Simulation summary

1. sodalite-type Mg4P6N12S, nitrogen on the sulfur site (N_S), growth conditions most conducive to defect formation: r2SCAN with HSE06 band edges defect formation energy of the 0 charge state for E_F at the valence band edge 2.02 eV, defect formation energy of the -1 charge state for E_F at the valence band edge 3.81 eV
2. Ca5FeSi6O18 in P-1, (001) surface, ending in Si over 2 O: r2SCAN+U site-projected magnetic moment of the outermost Fe atoms 3.44 μB